When a free-standing (010) film of 8 cation layers cut from polar orthorhombic (Pca21) Hf0.5Zr0.5O2 (polar axis c, Hf and Zr in alternate planes, with 2 × (O replaced by 2 F) on each face per 27 Å² cell) is calculated with r2SCAN+rVV10 (remark: not checked against measurements; the k-mesh can miss a band edge), the ionisation energy (mean of both faces) is 7.71 eV, the electron affinity (mean of both faces) is 3.29 eV and the computed band gap (counting any surface states) is 4.42 eV. When a freestanding (001)-oriented brookite (Pbca) TiO2 film 7 cation layers thick (indexed on a 9.2 × 5.4 × 5.1 Å cell, bare) is calculated with one-shot HSE06 on r2SCAN+rVV10 orbitals and geometries (remark: not checked against measurements; the k-mesh can miss a band edge), the ionisation energy (mean of both faces) is 8.23 eV. When an unsupported (100) nanosheet comprising 6 cationic layers of orthorhombic Pca21-HfO2 (polar axis c, 1×2 cell, bare, doped with 2 N for O and 1 O vacancy per 51 Å² cell, dopants in the second cation layer) is calculated with one-shot HSE06 on r2SCAN+rVV10 orbitals and geometries (remark: not checked against measurements; the k-mesh can miss a band edge), the ionisation energy (face near the dopants) is 8.08 eV, the ionisation energy (far face) is 7.83 eV, the electron affinity (face near the dopants) is 3.13 eV, the electron affinity (far face) is 2.88 eV and the computed band gap (counting any surface states) is 4.95 eV. When a free-standing (011) film of 8 cation layers cut from monoclinic (P21/c) ZrO2 (with 1 NH3 taken up on each face per 38 Å² cell) is calculated with one-shot HSE06 on r2SCAN+rVV10 orbitals and geometries (remark: not checked against measurements; sensitive to the arrangement of H; the k-mesh can miss a band edge), the ionisation energy (mean of both faces) is 6.61 eV, the electron affinity (mean of both faces) is 1.41 eV and the computed band gap (counting any surface states) is 5.20 eV. When a free-standing (-111) film of 6 cation layers cut from monoclinic (P21/c) HfO2 (bare, doped with 2 Dy for Hf and 1 O vacancy per 44 Å² cell, dopants in the middle layers) is calculated with one-shot HSE06 on r2SCAN+rVV10 orbitals and geometries (remark: not checked against measurements; the k-mesh can miss a band edge; 4f levels left out), the ionisation energy (face with the higher vacuum level) is 7.61 eV, the ionisation energy (face with the lower vacuum level) is 7.09 eV, the electron affinity (face with the higher vacuum level) is 2.97 eV, the electron affinity (face with the lower vacuum level) is 2.46 eV and the computed band gap (counting any surface states) is 4.64 eV. We ran r2SCAN+rVV10 on an isolated slab of 6 cation layers cut parallel to the (001) plane of β-Ga2O3 (space group C2/m) (indexed on a 12.2 × 3.0 × 5.8 Å cell, 2×1 cell, with 2 × (O replaced by 2 F) on each face per 37 Å² cell) (remark: the same calculation in HSE06 missed its lab check; the k-mesh can miss a band edge) and found that its ionisation energy (from the bulk band edge, mean of both faces) is 10.26 eV. When an unsupported ultrathin film of rutile-phase GeO2 (P42/mnm) consisting of 7 cation planes parallel to (101) (bare) is calculated with r2SCAN+rVV10 (remark: the same calculation in HSE06 missed its lab check; the k-mesh can miss a band edge), the ionisation energy (from the bulk band edge, mean of both faces) is 7.75 eV. When a free-standing θ-Al2O3(100) slab (C2/m) with 8 cation layers (indexed on a 11.8 × 2.9 × 5.6 Å cell, bare) is calculated with r2SCAN+rVV10 (remark: the same calculation in HSE06 missed its lab check; the k-mesh can miss a band edge), the ionisation energy (from the bulk band edge, mean of both faces) is 7.03 eV. When a free-standing (101) slab of tetragonal (P42/nmc) HfO2 with 6 cation layers (indexed on a 3.6 × 3.6 × 5.2 Å cell, bare, doped with 1 Be for Hf and 1 O vacancy per 45 Å² cell, dopants in the middle layers) is calculated with r2SCAN+rVV10 (remark: not checked against measurements; the doped film is only metastable; the k-mesh can miss a band edge), the ionisation energy (face with the higher vacuum level) is 7.16 eV, the ionisation energy (face with the lower vacuum level) is 6.77 eV, the electron affinity (face with the higher vacuum level) is 2.86 eV, the electron affinity (face with the lower vacuum level) is 2.48 eV and the computed band gap (counting any surface states) is 4.29 eV.